{"formula": "pristine Ru(0001)", "case": "reaction Ru(tmm)(CO)3 → Ru(tmm)(CO)2* + CO* (Ru(tmm)(CO)3 = tricarbonyl(trimethylenemethane)ruthenium) at a full inhibitor layer of butylphosphonic acid (bound by BuPO3H2 → PC4H10O3* + ½ H2; 5.7 per nm²), less one molecule per cell,, 1.57 nm² cell", "xc": "optB88-vdW//r2SCAN+rVV10", "remark": "not checked against measurements; from a constrained structure, not a true saddle; the inhibitors move aside, over an unknown barrier; the reference layer relaxed to a lower form", "TS energy relative to separated reactants [eV]": 3.24, "activation energy from the adsorbed state [eV]": 3.85, "TS energy on the inhibited surface relative to that on the uninhibited surface, each at its best site [eV]": 6.39}
{"formula": "bare TiN(100)", "case": "reaction [C2H6N]* + Mo(C6H6)2 → [C2H6N]Mo(C6H6)* + C6H6 at a full inhibitor layer of bis(dimethylamino)dimethylsilane (bound by SiMe2(NMe2)2 → SiC4H12N* + C2H6N*; 1.1 per nm²), less one molecule per cell,, 1.78 nm² cell", "xc": "optB88-vdW//r2SCAN+rVV10", "remark": "not checked against measurements; a structure isn't fully relaxed; from a constrained structure, not a true saddle; its electronic state is in doubt", "TS energy relative to separated reactants [eV]": 1.35}
{"formula": "pristine Cu(111)", "case": "reaction [C2H5O]* + Hf(OtBu)4 → OtBu* + [C2H5O]Hf(OtBu)3 (Hf(OtBu)4 = tetrakis(tert-butoxo)hafnium) at a full inhibitor layer of ethanol (bound by EtOH → C2H5O* + ½ H2; 4.7 per nm²), less one molecule per cell,, 1.48 nm² cell", "xc": "r2SCAN+rVV10", "remark": "not checked against measurements; from a constrained structure, not a true saddle", "TS energy relative to separated reactants [eV]": 0.38, "activation energy from the adsorbed state [eV]": 1.35}
{"formula": "pristine W(110)", "case": "reaction MoCp2H2 → C10H11Mo* + H* (by C-H scission; MoCp2H2 = bis(cyclopentadienyl)dihydridomolybdenum) at a full inhibitor layer of butanethiol (bound by BuSH → C4H9* + S* + ½ H2; 2.7 per nm²), 1.48 nm² cell", "xc": "rev-vdW-DF2//r2SCAN+rVV10", "remark": "not checked against measurements; the inhibitors move aside, over an unknown barrier; the top may be a constrained point on the way into the layer", "TS energy relative to separated reactants [eV]": 0.42}
{"formula": "Mo(110) with a (2×1) overlayer of 0.5 ML O in threefold hollow sites", "case": "reaction Ru(dmbd)(CO)3 → Ru(dmbd)(CO)2* + CO* (Ru(dmbd)(CO)3 = tricarbonyl(2,3-dimethylbutadiene)ruthenium), 1.12 nm² cell", "xc": "r2SCAN+rVV10", "remark": "this method missed its lab check on barriers", "TS energy relative to separated reactants [eV]": -2.12}
{"formula": "clean (001) surface of C54-type TiSi2", "case": "reaction HfCl4 → HfCl3* + Cl* at a full inhibitor layer of bis(dimethylamino)dimethylsilane (bound by SiMe2(NMe2)2 → SiC4H12N* + C2H6N*; 1.3 per nm²), 1.57 nm² cell", "xc": "r2SCAN+rVV10", "remark": "not checked against measurements; from a constrained structure, not a true saddle; other bonds change too; the slab has a lower form; the top may be a constrained point on the way into the layer", "TS energy relative to separated reactants [eV]": -0.39, "TS energy on the inhibited surface relative to that on the uninhibited surface, each at its best site [eV]": 3.01}
{"formula": "a-SiO2 with an OH site density of 4.1 sites/nm²", "case": "reaction WF6 → WF5* + F* at a full inhibitor layer of (dimethylamino)trimethylsilane (bound by SiMe3(NMe2) + H* → SiC3H9* + C2H7N; 2.8 per nm²), less one molecule per cell,, 1.45 nm² cell", "xc": "ωB97M-V//r2SCAN+rVV10", "remark": "not checked against measurements; an unconfirmed saddle; one patch of a glass that a learned potential made; the slab has a lower form", "TS energy relative to separated reactants [eV]": 0.23, "activation energy from the adsorbed state [eV]": 0.62, "TS energy on the inhibited surface relative to that on the uninhibited surface, each at its best site [eV]": -0.10}
{"formula": "a-Al2O3 with an OH site density of 7.2 sites/nm²", "case": "reaction O-H* + Ru(EtCp)2 → O-Ru(EtCp)* + EtCpH (Ru(EtCp)2 = bis(ethylcyclopentadienyl)ruthenium) at a full inhibitor layer of ethanol (bound by EtOH + OH* → C2H5O* + H2O; 5.4 per nm²), 1.11 nm² cell", "xc": "HSE06-D3(BJ)//r2SCAN+rVV10", "remark": "not checked against measurements; a higher saddle may lie on the way; from a constrained structure, not a true saddle; one patch of a glass that a learned potential made; the slab has a lower form", "TS energy relative to separated reactants [eV]": 4.02, "activation energy from the adsorbed state [eV]": 4.76, "TS energy on the inhibited surface relative to that on the uninhibited surface, each at its best site [eV]": 3.06}
{"formula": "amorphous hydrogenated silicon carbonitride (a-SiCN:H) containing 39 at.% hydrogen (Si36N22C28H54 model)", "case": "reaction Si-CH3 + CH3OH → Si-OCH3 + CH4 of one molecule with one Si-CH3 bond, at one 1.87 Å bond picked for a low transition state, with the attacked Si bonded to 2 N and 2 C, and the leaving C to 3 H and 1 Si at angles of 109°, 110° and 114° to the bond", "xc": "PBE0-D3(BJ) on r2SCAN+rVV10 geometries", "remark": "barely checked against measurements; the glass is a bond-switching model; probably about 0.2 eV too low, to judge by coupled cluster on molecules", "barrier height ΔE‡ relative to the infinitely separated molecule and glass [eV]": 1.35, "activation energy Ea from the lowest-energy pre-reaction state at the bond [eV]": 1.74}
{"formula": "organosilicate glass (SiCOH) with 25% of its bridges as Si-CH2-Si (Si32C16O48H32 model)", "case": "reaction Si-O + HCl → Si-Cl + H-O of one molecule with one Si-O bond, at one 1.63 Å bond picked as typical, with the attacked Si bonded to 3 O and 1 C, and the leaving O to 2 Si at an angle of 140° to the bond", "xc": "r2SCAN+rVV10", "remark": "barely checked against measurements; the glass is a bond-switching model; probably about 0.2 eV too low, to judge by coupled cluster on molecules; the attacked bond doesn't fully break", "barrier height ΔE‡ relative to the infinitely separated molecule and glass [eV]": 1.43, "activation energy Ea from the lowest-energy pre-reaction state at the bond [eV]": 1.78}
{"formula": "amorphous Si3N4 with 4.3 NH2 and 4.3 NH per nm²", "case": "reaction [C2H3O2]* + Mo(CO)6 → [C2H3O2]Mo(CO)5* + CO at a full inhibitor layer of acetic acid (bound by AcOH + NH2* → C2H3O2* + NH3; 4.3 per nm²), less one molecule per cell,, 1.16 nm² cell", "xc": "optB88-vdW//r2SCAN+rVV10", "remark": "not checked against measurements; its edge-sharing tetrahedra may be unusually reactive; one patch of a glass that a learned potential made; the slab has a lower form", "TS energy relative to separated reactants [eV]": 0.41, "activation energy from the adsorbed state [eV]": 1.17, "ΔE, separated reactants → adsorbed products [eV]": -0.15, "energy of the separated products relative to the separated reactants [eV]": 0.07}
{"formula": "a-TiO2 with an OH site density of 4.1 sites/nm²", "case": "reaction O-[C6H11]* + Hf(NMe2)4 → O-Hf(NMe2)3* + [C6H11]NMe2 (Hf(NMe2)4 = tetrakis(dimethylamido)hafnium) at a full inhibitor layer of 3-hexyne (bound by hexyne + H* → C6H11*; 2.7 per nm²), 1.46 nm² cell", "xc": "optB88-vdW//r2SCAN+rVV10", "remark": "not checked against measurements; one patch of a glass that a learned potential made", "TS energy relative to separated reactants [eV]": -0.09, "activation energy from the adsorbed state [eV]": 0.85, "ΔE, separated reactants → adsorbed products [eV]": -1.89, "energy of the separated products relative to the separated reactants [eV]": -1.19}